DFT results

crystal, symmetry, case, method, remark, change in rigid work of separation per He atom relative to the pure crystal [eV], maximum traction under rigid separation (estimated at the r2SCAN peak-traction opening) [GPa], "relative shift of the maximum traction from the pure-crystal value, estimated at the opening of maximum traction in r2SCAN [%]"
Mo, "Im-3m, #229", "(100) cleavage through a layer of interstitial He, helium sheet concentration 2.52/nm², equivalent to 1 in every 4 primitive planar cells, neutral supercell, split at an interlayer distance of 1.58 Å", r²SCAN+rVV10 on r²SCAN geometries, not checked against measurements; r2SCAN probably overstates the clean faces' magnetism, -4.67, 33.2, -25.6